Simulation summary

amorphous In-Ga-Zn oxide (In:Ga:Zn = 1:2:1), Ga atom (with a share of the trapped electrons; neighbours O at 1.90, 1.98 and 2.07 Å; nearest metal Zn at 2.58 Å; 1.57 Å from the defect) at an O vacancy holding one H (charge -1; as H on metal; the missing O was bonded to 1 In, 1 Ga and 1 Zn; nearest metals Ga at 1.6 Å, Zn at 1.7 Å, In at 2.5 Å, Zn at 3.2 Å and Ga at 3.2 Å); HSE06 on r2SCAN geometries (remark: such values missed their lab check; a learned potential made the glass; metals trap two of the electrons, and in HSE06 such forms are almost never as stable as charge +1); ⁷¹Ga NMR quadrupolar coupling parameter C_Q -34.5 MHz; ηQ 0.60